DFT results

TaMoS2Se2 [#156], neutral S_Ta center, 24-atom supercell, elemental reference states
functional: PBE+D3(BJ)
defect formation energy: 4.27 eV

Zr4GeSb7 [#6], neutral V_Sb center (site 2 of 7), 24-atom supercell, elemental reference states
functional: DFT (PBEsol)
defect formation energy: 2.67 eV

Hf2SSe2Te [P3m1], neutral Hf vacancy (next to 3 Se and 3 Te), 24-atom cell, from the pure elements
functional: r²SCAN+D3(BJ)
defect formation energy: 5.10 eV

Ge4S2SeTe [#6], neutral V_Ge center (site 1 of 4), 32-atom supercell, elemental reference states
functional: r²SCAN+rVV10
remark: doubtful: it includes the strain energy of another functional's geometry
defect formation energy: 1.12 eV

ZrNBr [Pmmn], neutral N vacancy, 24-atom cell, from the pure elements
functional: r²SCAN+D3(BJ)
defect formation energy: 4.25 eV

β-InSe, neutral V_Se center, indium-rich, 32 atoms/cell
functional: PBE+D3(BJ)
defect formation energy: 1.37 eV

IrAl2 [#123], neutral H_i center, iridium-rich, 24 atoms/cell
functional: PW91
remark: doubtful: it includes the strain energy of another functional's geometry
defect formation energy: -0.64 eV

tetragonal Pt2Si, neutral V_Pt center, silicon-rich, 24 atoms/cell
functional: DFT (PBEsol)
defect formation energy: 0.83 eV

SnSi5C6 [#156], neutral Si_Sn center, 48-atom supercell, elemental reference states
functional: r²SCAN+rVV10
remark: doubtful: it includes the strain energy of another functional's geometry
defect formation energy: -3.41 eV

Mo3WSe4Te4 [#156], neutral W_Mo center (site 3 of 3), 36-atom supercell, elemental reference states
functional: rVV10
defect formation energy: 0.50 eV

Cr3Si-type AlMo3, neutral V_Al center, molybdenum-rich, 32 atoms/cell
functional: DFT (PBE)
remark: doubtful: it includes the strain energy of another functional's geometry
defect formation energy: 2.53 eV

MoSiC2 [P63mc], neutral C vacancy (next to 3 Mo and 1 Si), 32-atom cell, from the pure elements
functional: MACE-MPA-0 (machine-learned potential)
defect formation energy: 0.42 eV

PtSnTe4 [#10], neutral Pt_i center, 24-atom supercell, elemental reference states
functional: MACE-MPA-0 (machine-learned potential)
defect formation energy: 0.06 eV

NiAs-type PtSn [P63/mmc], neutral Sn vacancy, 32-atom cell, Sn-rich
functional: BLYP
remark: doubtful: it includes the strain energy of another functional's geometry
defect formation energy: 1.07 eV

SnHfO4 [#65], neutral Sn_Hf center, 24-atom supercell, elemental reference states
functional: DFT (LDA)
defect formation energy: 6.33 eV

2H-WS2, neutral V_W center, sulfur-rich, 24 atoms/cell
functional: rev-vdW-DF2
defect formation energy: 3.31 eV